Calculations on the reaction Ru(tmm)(CO)3 → Ru(tmm)(CO)2* + CO (Ru(tmm)(CO)3 = tricarbonyl(trimethylenemethane)ruthenium) at a full inhibitor layer of aniline (bound by aniline → aniline*; 3.3 per nm²) on amorphous HfO2 with 6.7 F per nm² (1.19 nm² cell) with optB88-vdW//r²SCAN+rVV10 (remark: not checked against measurements; one patch of a glass that a learned potential made; the slab has a lower form) yield a reaction energy from the separated reactants to the adsorbed products of 1.15 eV and a reaction energy including product desorption, relative to the separated reactants of 1.36 eV.

Calculations on the reaction Mo(CO)5* + H2 → Mo(CO)4(H2)* + CO on methylated amorphous SiO2 (a model of SiOCH), with 2.8 Si-CH3 and 1.4 OH per nm², carrying the product of Mo(CO)6 → Mo(CO)5* + CO (1.45 nm² cell) with ωB97M-V//r²SCAN+rVV10 (remark: not checked against measurements; one patch of a glass that a learned potential made; the slab may have a lower form) yield a reaction energy from the separated reactants to the adsorbed products of 0.71 eV, a reaction energy including product desorption, relative to the separated reactants of 0.92 eV and a desorption energy of the gaseous by-product of 0.21 eV.